{"compound": "corundum-type In2O3", "space_group": "R-3c", "system": "(0001) surface, 9.7 Å film", "experimental value": "In2O3 (Ia-3): ionisation energy = 8.15 eV", "method": "GGA-PBEsol", "VBM depth below vacuum [eV]": 6.54}
{"compound": "TiZrN₂", "space_group": "R-3m", "system": "neutral Ti-on-Zr antisite defect (Ti_Zr), 28-atom cell, μi = μi(pure element)", "method": "MS2", "remark": "doubtful: it includes the strain energy of another functional's geometry", "formation enthalpy [eV]": 0.24}